Computed values

[GGA-PBEsol] hexagonal intermetallic IrAl3 in P63/mmc, no. 194, (11-20) face, d_slab = 8.6 Å: workfunction = 4.60 eV
[HSE06] MoSTe, sheet (remark: doubtful): electron affinity (EA) = 4.61 eV
[GGA-PBE] Pb10S8TeSe in P-1: theoretical density = 7.462 g cm⁻³, mean nearest-neighbor separation = 2.990 Å, a = 7.451 Å, length of lattice vector b = 8.603 Å, c-axis lattice parameter = 9.645 Å, mean bond length at the Se site for 6-fold coordination = 3.099 Å
[MACE-MPA-0 (machine-learned potential)] trigonal SnGe2 (tin germanide) in P3m1, no. 156: formation energy = 0.04 eV per atom
[GGA-PBE] trigonal intermetallic PtNi2Cu2Al5 in P3m1, no. 156: density of electronic states g(E) within roughly 0.4 eV on either side of the Fermi level = 0.311 states/eV per atom
[r²SCAN] trigonal PbCdSnTe3 (lead cadmium tin telluride) in P3m1, no. 156: a = 4.486 Å, c-axis lattice parameter = 10.92 Å
[r²SCAN] cubic LaB6 (lanthanum boride) in Pm-3m, no. 221, Zr substituting for La, 1/8 substitution: a = 4.146 Å, average distance from the dopant site to its 24 nearest neighbors = 3.093 Å, atomic volume change ΔΩ/Ω_0 = -0.420 %
[r²SCAN] bcc Fe in Im-3m, no. 229, (001) face, d_slab = 4.3 Å: density of electronic states g(E) within roughly 0.2 eV on either side of the Fermi level = 0.974 states/eV per atom, spin polarisation near the Fermi level = -62.90 %, maximum local spin moment = 3.200 μ_B
[LDA] orthorhombic SnGe (tin germanide) in Pmma, no. 51: average volume per atom = 27.3 A^3/atom
[r²SCAN] AuCuSb2 in P-3m1, (10-10) surface, 14.9 Å film: theoretical band gap = 0.00 eV
[GGA-PBEsol] HfOTe in P3m1, (11-20) surface, 3.5 Å film: mean nearest-neighbor separation = 2.200 Å, slab thickness d between the centres of the outermost atoms = 3.356 Å, separation of the closest pair of atoms = 1.923 Å
[PW91] tetragonal SrTiO3 (strontium titanium oxide) in P4mm, no. 99, neutral Sr vacancy defect, 40 atoms per supercell, pure elements as reference (remark: doubtful: it includes the strain energy of another functional's geometry): defect formation enthalpy ΔH_f = 8.43 eV
[PET-OMat-S (machine-learned potential)] CuPt-ordered Ga2PAs, (11-20) face, d_slab = 5.9 Å: E_surf = 0.66 J/m2
[LDA] wurtzite GaAs, Sc substituting for Ga, 1/24 substitution (remark: doubtful: it includes the strain energy of another functional's geometry): substitution energy E_sub = -0.59 eV
[PBE+D2] hcp Ru: density of electronic states g(E) within roughly 0.2 eV on either side of the Fermi level = 0.839 states/eV per atom
[LDA] TaWMo2 in Cmm2, (010) surface, 6.8 Å film (remark: doubtful: it includes the strain energy of another functional's geometry): E_surf = 3.51 J/m2